## zinc-blende GaP [F-43m], Te on P's site next to interstitial H, charge +1, spin 1/2, about Cs symmetry, nucleus: Te with 4 Ga at 2.62 to 2.66 Å and 1 H at 2.64 Å, part of the defect, 5.98 Å from the atom with the most spin
hybrid DFT (HSE06) results
remark: this charge is never the stable one; the isotropic part lacks core polarization; in a test radical the isotropic part was over 25% off the all-electron value
smallest-magnitude eigenvalue of the ¹²⁵Te hyperfine tensor A: -1.79 MHz
intermediate-magnitude principal value of the ¹²⁵Te hyperfine tensor: 12.2 MHz
¹²⁵Te hyperfine tensor eigenvalue largest in magnitude: 20.2 MHz